Calculated properties

| compound | case | theory | TS distance between the O and As atoms that become bonded [Å] | TS distance between the H and As atoms that become bonded [Å] | TS bond length of the O–H bond that is cleaved [Å] | lower bound on ν‡ (imaginary mode, absolute value) [cm⁻¹] |
|---|---|---|---|---|---|---|
| bare (111)B face of InAs reconstructed with 2×2 periodicity | reaction H2O(g) → OH* + H* (dissociative adsorption) at two atoms of one trimer (bare As and bare As), 1.92 nm² surface cell | r²SCAN+rVV10 | 2.32 | 2.28 | 1.00 | 178 |